| crystal | space group | case | functional | mean density of states in a window of roughly ±0.4 eV centred on EF [states/eV per atom] |
|---|---|---|---|---|
| Ba2CuO3 | Immm | point defect F_O (next to 2 Cu), 1-in-15 replacement | r²SCAN | 0.096 |